Calculated properties

AlFeSi in Cmce (double counting: fixed, bands: r2scan, kelvin: 600) was studied in r2SCAN+DMFT at 600 K with a fixed double counting, paramagnetic, with an assumed rate for phonons, where its ρ_DMFT(600 K) equals 190 uOhm cm.
Co6Fe5Ga in Immm was studied in r2SCAN+DMFT at 600 K with a fixed double counting, paramagnetic, with an assumed rate for phonons, where its ρ_DMFT(600 K) equals 126 uOhm cm and its S(600 K) from paramagnetic DMFT equals -10 μV K⁻¹.
Within r2SCAN+DMFT at 600 K with a fixed double counting, paramagnetic, with an assumed rate for phonons, Fe5Ge in P-3m1 is found to have a ρ_DMFT(600 K) of 138 uOhm cm and a S(600 K) from paramagnetic DMFT of -1 μV K⁻¹.
Fe5Co6Al in Immm was studied in r2SCAN+DMFT at 600 K with a fixed double counting, paramagnetic, with an assumed rate for phonons, where its ρ_DMFT(600 K) equals 125 uOhm cm and its thermopower at 600 K from DMFT equals -8 μV K⁻¹.
Al8Fe4Y in I4/mmm (double counting: fixed, bands: r2scan, kelvin: 600) was studied in r2SCAN+DMFT at 600 K with a fixed double counting, paramagnetic, with an assumed rate for phonons, where its ρ_DMFT(600 K) equals 107 uOhm cm.
Within r2SCAN+DMFT at 600 K with a fixed double counting, paramagnetic, with an assumed rate for phonons, CoFe4Si in P4/mmm is found to have a ρ_DMFT(600 K) of 139 uOhm cm and a thermopower at 600 K from DMFT of 6.7 μV K⁻¹.
Within r2SCAN+DMFT at 600 K with a fixed double counting, paramagnetic, with an assumed rate for phonons, Co2FeSc in R-3m is found to have a ρ_DMFT(600 K) of 115 uOhm cm and a thermopower at 600 K from DMFT of -4 μV K⁻¹.
Within r2SCAN+DMFT at 600 K with a fixed double counting, paramagnetic, with an assumed rate for phonons, Mn6Sn6Tm in P6/mmm is found to have a ρ_DMFT(600 K) of 228 uOhm cm.
Fe2Ge2Tb in I4/mmm was studied in r2SCAN+DMFT at 600 K with a fixed double counting, paramagnetic, with an assumed rate for phonons, where its ρ_DMFT(600 K) equals 165 uOhm cm.
Within r2SCAN+DMFT at 600 K with a fixed double counting, paramagnetic, with an assumed rate for phonons, Co3Fe2Ge in P-3m1 (double counting: fixed, bands: r2scan, kelvin: 600) is found to have a ρ_DMFT(600 K) of 155 uOhm cm and a thermopower at 600 K from DMFT of -23.1 μV K⁻¹.
CoFe4Ge in P4/mmm was studied in r2SCAN+DMFT at 600 K with a fixed double counting, paramagnetic, with an assumed rate for phonons, where its ρ_DMFT(600 K) equals 125 uOhm cm and its S(600 K) from paramagnetic DMFT equals 7 μV K⁻¹.
Within r2SCAN+DMFT at 600 K with a fixed double counting, paramagnetic, with an assumed rate for phonons, ErNiSb2 in P4/nmm (remark: with mostly assumed scattering) is found to have a ρ_DMFT(600 K) of 33 uOhm cm.
Within r2SCAN+DMFT at 600 K with a fixed double counting, paramagnetic, with an assumed rate for phonons, Fe2Ga3Ge in Fd-3m (remark: with mostly assumed scattering) is found to have a ρ_DMFT(600 K) of 136 uOhm cm and a thermopower at 600 K from DMFT of -4.5 μV K⁻¹.
Fe13Pt3 in Amm2 was studied in r2SCAN+DMFT at 600 K with a fixed double counting, paramagnetic, with an assumed rate for phonons, where its ρ_DMFT(600 K) equals 77 uOhm cm and its S(600 K) from paramagnetic DMFT equals 1 μV K⁻¹.
L21 Fe2GaTi was studied in r2SCAN+DMFT at 600 K with a fixed double counting, paramagnetic, with an assumed rate for phonons (remark: with mostly assumed scattering), where its ρ_DMFT(600 K) equals 91 uOhm cm.
Mn7Ni9 in I4/mmm was studied in r2SCAN+DMFT at 600 K with a fixed double counting, paramagnetic, with an assumed rate for phonons, where its ρ_DMFT(600 K) equals 125 uOhm cm and its thermopower at 600 K from DMFT equals 12.8 μV K⁻¹.